We ran r²SCAN+rVV10 on the (0001) BaCo surface [R-3m, rhombohedral] and found that its surface energy σ is 0.33 J/m^2.